| compound | space group | case | theory | remark | result |
|---|---|---|---|---|---|
| AlGa3N3P | P3m1 | - | PET-MAD-S 1.6 (machine-learned potential) | without LO-TO splitting | highest zone-center phonon 746 cm⁻¹ |
| BaSrZrSnO6 | P4/nmm | - | PBE | doubtful: it includes the strain energy of another functional's geometry | formation energy -2.76 eV per atom |
| Cd3SSeTe | P3m1 | - | Stillinger-Weber (force field) | - | volume 28.6 Å³ per atom |
| GaLaSrO4 | I4mm | (110) biaxial strain, ε = +1.5% | PET-OMat-S+D3(BJ) (machine-learned potential) | - | volume 13.6 Å³ per atom |